* ferroelectric o-phase (Pca21) Hf<sub>0.5</sub>Zr<sub>0.5</sub>O<sub>2</sub> (111) layer between two grounded Ru (0001) contacts, 6 cation planes thick, ordered alloy, hcp Ru strained to fit the film, abrupt single-domain model, polarization counted from cubic fluorite, with Mg in place of all the outermost cations and 1 O removed for each outermost cation at its top interface, polarized toward the top interface, planes counted from the interface that the polarization points away from: r²SCAN+rVV10 (remark: not checked against measurements) mean cation Bader charge in cation plane 1 2.58 e, mean cation Bader charge in cation plane 2 2.68 e, mean cation Bader charge in cation plane 3 2.68 e, mean cation Bader charge in cation plane 4 2.67 e, mean cation Bader charge in cation plane 5 2.65 e, mean cation Bader charge in cation plane 6 1.70 e
* ferroelectric o-phase (Pca21) Hf<sub>0.5</sub>Zr<sub>0.5</sub>O<sub>2</sub> (001) layer between two grounded Nb (110) contacts, 8 cation planes thick, ordered alloy, bcc Nb strained to fit the film, abrupt single-domain model, polarization counted from cubic fluorite, polarized from bottom to top, with one O moved from the film's outermost layer into the electrode at the top interface, one per 79 Å², neutral cell, planes counted from the interface that the polarization points away from: r²SCAN+rVV10 (remark: not checked against measurements) mean cation Bader charge in cation plane 1 2.35 e, mean cation Bader charge in cation plane 2 2.67 e, mean cation Bader charge in cation plane 3 2.67 e, mean cation Bader charge in cation plane 4 2.67 e, mean cation Bader charge in cation plane 5 2.67 e, mean cation Bader charge in cation plane 6 2.67 e
* MFM capacitor at 0 V (ferroelectric: Pca21 ZrO<sub>2</sub> (111), both electrodes: Pd (111)), 6-cation-plane film, A1 (fcc) Pd strained to the film's in-plane lattice, idealized abrupt single-domain geometry, P with respect to fluorite Fm-3m, layer index increasing along P: r²SCAN+rVV10 (remark: not checked against measurements) mean cation Bader charge in cation plane 1 2.62 e, mean cation Bader charge in cation plane 2 2.68 e, mean cation Bader charge in cation plane 3 2.68 e, mean cation Bader charge in cation plane 4 2.68 e, mean cation Bader charge in cation plane 5 2.68 e, mean cation Bader charge in cation plane 6 2.57 e
* short-circuited capacitor of (100)-oriented tetragonal HfO<sub>2</sub> (space group P42/nmc) with (110)-oriented rhodium electrodes, 8 cation planes thick, clamped to the polar phase's lattice, pseudocubic indices, fourfold axis in the plane along the polar phase's long axis, fcc Rh strained to fit the film, abrupt single-domain model, planes counted from an interface, mean of both sides: r²SCAN+rVV10 (remark: not checked against measurements) mean cation Bader charge in cation plane 1 2.52 e, mean cation Bader charge in cation plane 2 2.65 e, mean cation Bader charge in cation plane 3 2.66 e, mean cation Bader charge in cation plane 4 2.66 e